1. Ta3Si (P42/n), interstitial Co: r²SCAN binding energy of one added Co atom -2.37 eV, volume that one added Co atom takes up 13.2 Å³, change of the cell's net moment with one Co atom added 1.01 μB
2. Pd5Al2Si (#55), Co at an interstitial site: r²SCAN (remark: for that concentration alone, with the framework broken) binding energy of one added Co atom -2.36 eV
3. Mo5C2 (#15), Co at an interstitial site: r²SCAN binding energy of one added Co atom -2.91 eV, volume that one added Co atom takes up 11.8 Å³, change of the cell's net moment with one Co atom added 0.00 μB
4. CuAg (#129), Co at an interstitial site: r²SCAN (remark: with one Cu atom pushed out of its site, sensitive to the k-mesh, with the framework broken) binding energy of one added Co atom -2.63 eV
5. rutile titanium dioxide, Co at an interstitial site: r²SCAN (remark: may include the filling of a band) binding energy of one added Co atom -1.63 eV
6. orthorhombic strontium hafnate (#62), Co at an interstitial site: r²SCAN binding energy of one added Co atom -4.67 eV, volume that one added Co atom takes up 10.4 Å³, change of the cell's net moment with one Co atom added 1 μB
7. MgHg2Te3 (#9), Co at an interstitial site: r²SCAN+rVV10 binding energy of one added Co atom -2.32 eV, volume that one added Co atom takes up 21.2 Å³, change of the cell's net moment with one Co atom added 2.06 μB
8. ZnTi4N3 (#194), Co at an interstitial site: LDA binding energy of one added Co atom 0.46 eV, volume that one added Co atom takes up 2.2 Å³, change of the cell's net moment with one Co atom added 0.00 μB